Computed values

clean Cu(110), tricarbonyl(trimethylenemethane)ruthenium adsorbed on a full inhibitor layer of aniline (bound by aniline → C6H6N* + ½ H2; 3.7 per nm²), less one molecule per cell,, 1.08 nm² cell, gas at 10 Pa
functional: transition-state theory on rev-vdW-DF2//r2SCAN+rVV10
remark: not checked against measurements; with estimated vibrations
log10 θ$_{eq}$ of the intact molecule at 250 °C, neglecting reactions: -9.2